[PBE] Pd4Pt2GeSi2 (#38), [001] axis strained uniaxially by +0.8%: a-axis lattice constant = 3.616 Å, unit-cell parameter b = 10.98 Å, lattice parameter c = 6.825 Å, density ρ = 11.57 g/cc, average nearest-neighbour interatomic distance = 2.467 Å, d_min(Pt–first shell) = 2.381 Å
[r2SCAN] NbVSi2 (#166): density ρ = 5.325 g/cc, average nearest-neighbour interatomic distance = 2.470 Å, a-axis lattice constant = 3.617 Å, mean distance d_avg of the 6 nearest atoms from the V site = 2.436 Å
[PBE] ordered ZnSe0.5Te0.5 (#115), [110] axis strained uniaxially by +2%: cell volume per atom = 26.7 Å^3/atom
[r2SCAN] HfSi3C2Ge2 (#35): enthalpy of formation = 0.15 eV atom⁻¹
[PBEsol] Ti2Li4SiGeO10 (#115): cell volume per atom = 10.3 Å^3/atom
[r2SCAN] Cd3MgS3Se (P3m1): calculated energy band gap = 1.57 eV
[PBE] GeZr2O6 (#5), [001] axis strained uniaxially by +1%: cell volume per atom = 21.6 Å^3/atom
[LDA] AlMn2B2 MAB phase: magnetic moment = 0.00 Bohr magnetons per atom
[PET-MAD-S 1.6 (machine-learned potential)] LiNO3 (#167), [11-20] axis strained uniaxially by +0.5%: cell volume per atom = 9.5 Å^3/atom
[r2SCAN] VHf2N3 (#164), biaxially strained by +2.4% in the (11-20) plane (remark: doubtful): distance from vanadium to the furthest atom in its first coordination sphere = 2.426 Å
[PET-OMAD-S (machine-learned potential)] MoHfN2 (#187), biaxially strained by -3% in the (0001) plane: E_strained − E_unstrained = 40.99 meV per atom, mean in-plane normal stress in the tension-positive convention = -19.22 GPa
[PBEsol] La2NBr3 (#72), P = 3 GPa: cell volume per atom = 24.9 Å^3/atom
[MACE-MPA-0+D3(BJ) (machine-learned potential)] ZrGeSi4O12 (#5): enthalpy of formation = -2.82 eV atom⁻¹
[PBEsol] AgNa2I3 (#164), biaxially strained by +1.6% in the (0001) plane: minimum optical phonon frequency ω_min at the Γ point (imaginary modes negative) = 39.97 cm-1
[PBE] Sn2Ir (#225), P = 2 GPa: average DOS within approximately ±0.2 eV of the Fermi level = 0.413 states/eV per atom, mean Fermi velocity ⟨v_F⟩ = 7.846 10⁵ m/s
[PBEsol] Co (#225): a-axis lattice constant = 3.461 Å, density ρ = 9.441 g/cc, average nearest-neighbour interatomic distance = 2.447 Å [experiment: a = 3.55 Å (β, fcc), density = 8.8 g/cm³ (fcc, 298 K)]
[PBEsol] ZrSnSr2O6 (#25), P = 8 GPa: conduction-band effective mass = 0.33 mₑ
[PBE] ordered Ge0.5Si0.5O2 (#65), biaxially strained by +1% in the (001) plane: calculated energy band gap = 2.97 eV
[PBE] ZrTi3Si4 (Pm), -2.4% biaxial strain in the (100) plane: distance from silicon to the furthest atom in its first coordination sphere = 2.850 Å, strain perpendicular to the (100) plane = 1.307 %
[PBEsol] Cd2Zn2S3Se (P3m1), +3% biaxial strain in the (0001) plane: a-axis lattice constant = 4.094 Å, lattice parameter c = 12.98 Å, density ρ = 4.679 g/cc, average nearest-neighbour interatomic distance = 2.423 Å, d_min(Zn–first shell) = 2.325 Å, distance from zinc to the furthest atom in its first coordination sphere = 2.446 Å
[PBE] W2CaBaO8 (#82): calculated energy band gap = 4.12 eV
[PBE] La (#229) (remark: doubtful: the cell is unstable against strain in DFT): elastic stiffness c11 = -12.61 GPa, elastic stiffness c12 = 45.51 GPa, elastic stiffness c44 = 6.81 GPa [experiment: C44 = 10 GPa (bcc, bcc phase, stabilised by temperature)]
[PBE+D3(BJ)] 1T-TiSe2: density ρ = 5.556 g/cc, average nearest-neighbour interatomic distance = 2.541 Å, a-axis lattice constant = 3.481 Å, lattice parameter c = 5.862 Å, mean distance d_avg of the 6 nearest atoms from the Ti site = 2.541 Å [experiment: density = 5.26 g/cm³ (hexagonal), a = 3.534 Å]
[PBEsol] Hf2ZrSiO8 (Amm2): hole effective mass (harmonic mean over directions) = 2.835 mₑ